First-principles data

DD-PBE0 on HSE06 geometries predicts that a Cr-on-Si substitution (Cr_Si) in 4H-silicon carbide (4H polytype, charge -1, spin 3/2, on the quasi-cubic site of Si, about Cs symmetry) has a net spin on all the C atoms of 0.01 electrons, a net spin on all the Cr atoms of 2.75 electrons and a net spin on all the Si atoms of 0.24 electrons.